Simulation summary

crystal  space group  theory  n type limit below conduction band [eV]
triclinic K2GeSe3  No. 2  r²SCAN+rVV10 with HSE06 band edges  0.31
Tl3BSe3  P21/m  r²SCAN+rVV10 with HSE06 band edges  0.39